Simulation summary

| compound | symmetry | functional | result | experimental value |
|---|---|---|---|---|
| ThMg3Ru4 | #166 | r²SCAN | density 8.98 g/cm³; energy above competing phases 157 meV/atom; cohesive energy 4.60 eV/atom; states at Fermi level 0.94 per eV per atom | - |
| Zn4Ge3Se10 | #122 | r²SCAN+rVV10 | density 5.17 g/cm³; energy above competing phases 20 meV/atom; cohesive energy 3.23 eV/atom | - |
| Au3Sn2Si3P6 | #217 | r²SCAN | density 6.61 g/cm³; energy above competing phases 6 meV/atom; cohesive energy 3.82 eV/atom | - |
| Tl2BaSnTe4 | #62 | r²SCAN+rVV10 | density 6.43 g/cm³; energy above competing phases 76 meV/atom; cohesive energy 3.24 eV/atom | - |
| Si5O9(C2O4) | #5 | r²SCAN+rVV10 | density 1.42 g/cm³; energy above competing phases 158 meV/atom; cohesive energy 6.27 eV/atom | - |
| TaMnCo6 | Fm-3m | r²SCAN | density 10.25 g/cm³; energy above competing phases 184 meV/atom; cohesive energy 4.90 eV/atom; states at Fermi level 0.60 per eV per atom | - |
| Ge2SeS | #26 | rev-vdW-DF2 | density 4.78 g/cm³; energy above competing phases 9 meV/atom | - |
| Na3PdC2 | #166 | vdW-DF-cx | density 2.84 g/cm³; energy above competing phases 212 meV/atom; states at Fermi level 0.34 per eV per atom | - |
| Ni3In2S2 | #166 | r²SCAN | density 6.94 g/cm³; energy above competing phases -66 meV/atom; cohesive energy 4.01 eV/atom; states at Fermi level 0.42 per eV per atom | - |
| Bi2O2(TeO3) | Aem2 | r²SCAN+rVV10 | density 7.97 g/cm³; energy above competing phases -14 meV/atom; cohesive energy 4.06 eV/atom | density 7.78 g/cm³ (smirnite, specific gravity) |
| cadmium cyanamide | #166 | r²SCAN+D4 | density 4.85 g/cm³; energy above competing phases -31 meV/atom | - |
| vanadium dihydride | #139 | r²SCAN | density 4.44 g/cm³; energy above competing phases -97 meV/atom; cohesive energy 3.39 eV/atom; states at Fermi level 0.41 per eV per atom | VH2 (Fm-3m): density 4.55 g/cm³, cohesive energy 3.42 eV per atom |